Simulation summary

- MnFe8 (I4/mmm), (301) surface: DFT (r2SCAN) work function 4.73 eV